## Mo₃VSe₇Te (space group Cm)
r²SCAN+D3(BJ)-ATM results
electronic density of states near the Fermi level (within about 0.4 eV): 0.419 states/eV per atom

## TaPtZn₂ (space group P4mm), tungsten atom occupying a tantalum lattice site (WTa), 1 of 8 replaced
BEEF-vdW results
electronic density of states near the Fermi level (within about 0.4 eV): 0.351 states/eV per atom

## Ti5MoC4Si2 (space group P3m1), neutral Ti-on-Mo antisite, 48-atom cell
DFT-HSE06 results
electronic density of states near the Fermi level (within about 0.4 eV): 0.249 states/eV per atom

## Sr2Ir3AgGe4 (space group C222), neutral Ir vacancy (4-fold site), 30-atom cell
DFT-r2SCAN results
electronic density of states near the Fermi level (within about 0.4 eV): 0.542 states/eV per atom

## TaW₃S₄Se₄ (space group Pmm2)
r²SCAN+D3(BJ) results
electronic density of states near the Fermi level (within about 0.4 eV): 0.266 states/eV per atom

## Fe₄Co₇Pt₃ (space group P4mm)
SCAN+rVV10 results
electronic density of states near the Fermi level (within about 0.4 eV): 0.514 states/eV per atom
spin polarisation near the Fermi level: -48.43 %
max. atomic spin moment ms: 2.959 μ_B

## SrCaPd₂P₂ (space group Pmm2)
DFT-PBEsol results
electronic density of states near the Fermi level (within about 0.4 eV): 0.436 states/eV per atom
Voigt–Reuss–Hill shear modulus: 34.68 GPa
Hill Young's modulus EH: 91.59 GPa
highest phonon frequency at q = 0 for the cell used in the calculation: 350.7 cm-1
Hill-averaged Poisson ratio: 0.321
polycrystalline longitudinal elastic wave velocity vl: 4.908 km/s

## HfTi₅Nb₂N₈ (space group I4/mmm), neutral native nitrogen interstitial (Nᵢ), supercell of 32 atoms
N12 results
electronic density of states near the Fermi level (within about 0.4 eV): 0.424 states/eV per atom

## EuPt₂Si₂ (space group Fmmm)
BEEF-vdW results
electronic density of states near the Fermi level (within about 0.4 eV): 1.335 states/eV per atom
max. atomic spin moment ms: 6.496 μ_B

## V₆Ge₂P (space group P31m), neutral oxygen interstitial (Oᵢ), supercell of 27 atoms
DFT-PBEsol results
electronic density of states near the Fermi level (within about 0.4 eV): 0.764 states/eV per atom

## La₂Ir₃RhGe₄ (space group P4̄m2)
GAM results
electronic density of states near the Fermi level (within about 0.4 eV): 0.622 states/eV per atom

## AgGa₂Se₄ (space group P4̄2m), lithium atom occupying a silver lattice site (LiAg), 1 of 4 replaced
DFT-r2SCAN results
electronic density of states near the Fermi level (within about 0.4 eV): 0.415 states/eV per atom